First-principles data

PBEsol + non-self-consistent spin-orbit coupling on rescaled r2SCAN geometries gives a free-standing 0.67 nm thick (100) film of NbP (I41md) (4 atomic layers, with 2.6 H atoms/nm² adsorbed in an ordered layer on the top face, 300 K, current along [001]) (remark: not checked against measurements) a ballistic conductance per unit width at E − E$_{F}$ = -0.2 eV of 1.03 G₀/nm, a ballistic conductance per unit width at E − E$_{F}$ = -0.1 eV of 1.76 G₀/nm, a ballistic conductance per unit width at E − E$_{F}$ = +0.1 eV of 2.75 G₀/nm and a ballistic conductance per unit width at E − E$_{F}$ = +0.2 eV of 1.82 G₀/nm.